Calculated properties

TiWMo2Si8 (P4/mmm), neutral W vacancy, calculated in a cell of 48 atoms
functional: r²SCAN
density of states N(E) averaged over approximately EF ± 0.4 eV: 0.249 states/eV per atom

L12 CoPt3, Zn on the Co site, 1 out of 8
functional: HSE12s
density of states N(E) averaged over approximately EF ± 0.4 eV: 0.534 states/eV per atom
spin polarization near EF: -1.58 %
maximum local spin moment: 2.656 μ_B

In4Ga2P3Sb3 (P1), neutral In vacancy (site 1 of 4), 36-atom cell
functional: GGA-PBEsol
density of states N(E) averaged over approximately EF ± 0.4 eV: 0.249 states/eV per atom

LaPtPdIn (R3m)
functional: SOGGA
density of states N(E) averaged over approximately EF ± 0.4 eV: 0.509 states/eV per atom

MgRh2NiN (P4/mmm), neutral Ni vacancy, calculated in a cell of 30 atoms
functional: SOGGA11
density of states N(E) averaged over approximately EF ± 0.4 eV: 0.732 states/eV per atom

Ta8Zn (I4/mmm)
functional: SOGGA
density of states N(E) averaged over approximately EF ± 0.4 eV: 0.947 states/eV per atom

Ca3Pd2 (R-3), La substituting for Ca (14-fold site), 1 in 18
functional: HSE
density of states N(E) averaged over approximately EF ± 0.4 eV: 0.371 states/eV per atom

TaPd (P4/nmm)
functional: HISS
density of states N(E) averaged over approximately EF ± 0.4 eV: 0.351 states/eV per atom

YTi6Sn4 (R-3m)
functional: r²SCAN
density of states N(E) averaged over approximately EF ± 0.4 eV: 1.135 states/eV per atom

Y6CoSn2 (P31m), neutral Sn vacancy, calculated in a cell of 27 atoms
functional: LDA
density of states N(E) averaged over approximately EF ± 0.4 eV: 1.278 states/eV per atom

Ba7BiSb2O2 (I4/mmm), neutral Ba vacancy (site 2 of 3), calculated in a cell of 24 atoms
functional: GGA-PBEsol
density of states N(E) averaged over approximately EF ± 0.4 eV: 0.074 states/eV per atom

MgCu2V2O8 (C2/m)
functional: GGA-PBEsol
remark: not the ground state
density of states N(E) averaged over approximately EF ± 0.4 eV: 0.200 states/eV per atom
spin polarization near EF: -51.85 %
maximum local spin moment: 0.519 μ_B

TiIrSi (Pnma), Co on the Ti site, 1 out of 8
functional: GGA-PBEsol
density of states N(E) averaged over approximately EF ± 0.4 eV: 0.652 states/eV per atom
spin polarization near EF: 1.07 %
net magnetic moment of the simulation cell (spin only): 0.380 μ_B
maximum local spin moment: 0.431 μ_B

Sr2PdPt3Sb4 (P-4m2), neutral antisite Sb on the Sr sublattice, calculated in a cell of 30 atoms
functional: LDA
density of states N(E) averaged over approximately EF ± 0.4 eV: 0.434 states/eV per atom

NbW6Mo (P4/mmm)
functional: vdW-DF-cx
density of states N(E) averaged over approximately EF ± 0.4 eV: 0.437 states/eV per atom

MnPt2Ag (P4/mmm), neutral antisite Pt on the Ag sublattice, calculated in a cell of 32 atoms
functional: r2SCAN+rVV10
density of states N(E) averaged over approximately EF ± 0.4 eV: 0.483 states/eV per atom
net magnetic moment of the simulation cell (spin only): 0.000 μ_B
maximum local spin moment: 4.087 μ_B

Ti3Zn3N (Fd-3m)
functional: r²SCAN
density of states N(E) averaged over approximately EF ± 0.4 eV: 0.683 states/eV per atom

Ba2Mg4In3Ga (P-4m2), neutral Mg vacancy (site 2 of 3), 30-atom cell
functional: r²SCAN
remark: doubtful: the average over energy may be far from the value at the Fermi level itself, and can even change the other way
density of states N(E) averaged over approximately EF ± 0.4 eV: 0.523 states/eV per atom

YRh3B2 (P6/mmm), S on the B site, 1 out of 12
functional: r²SCAN
density of states N(E) averaged over approximately EF ± 0.4 eV: 0.334 states/eV per atom

Zr6CoIn2 (P-62m), Ta on the Zr site (13-fold site), 1 out of 18
functional: HSE
density of states N(E) averaged over approximately EF ± 0.4 eV: 0.816 states/eV per atom

Sc3Mn2IrSnGe2 (Amm2)
functional: vdW-DF-cx
density of states N(E) averaged over approximately EF ± 0.4 eV: 0.729 states/eV per atom
spin polarization near EF: -27.60 %
maximum local spin moment: 3.300 μ_B

Sr2Pd3CuZn4 (P-4m2), Al on the Zn site (site 1 of 3), x_Al = 25%
functional: r2SCAN+SOC
density of states N(E) averaged over approximately EF ± 0.4 eV: 0.397 states/eV per atom

TaRu2 (Fd-3m)
functional: vdW-DF-C09
density of states N(E) averaged over approximately EF ± 0.4 eV: 1.141 states/eV per atom

Ti4IrCo (P4/mmm), Mg on the Ti site (next to 4 Co, 1 Ir and 9 Ti), 1 out of 16
functional: HSE
density of states N(E) averaged over approximately EF ± 0.4 eV: 0.462 states/eV per atom
spin polarization near EF: 7.95 %
net magnetic moment of the simulation cell (spin only): 5.296 μ_B
maximum local spin moment: 1.643 μ_B